{"formula": "ordered Sb2Se0.75S2.25", "sg": "P-1", "xc": "HSE06", "theoretical VBM–CBM gap [eV]": 1.68}
{"formula": "Sr2SnS4", "sg": "Ama2", "xc": "HSE06", "theoretical VBM–CBM gap [eV]": 3.61}
{"formula": "KSnCl3 (potassium trichlorostannate)", "sg": "Pm-3m", "xc": "r2SCAN+rVV10", "theoretical VBM–CBM gap [eV]": 0.76}
{"formula": "Mg2Al2SiO9H4", "sg": "P2_1", "xc": "HSE06", "theoretical VBM–CBM gap [eV]": 7.20}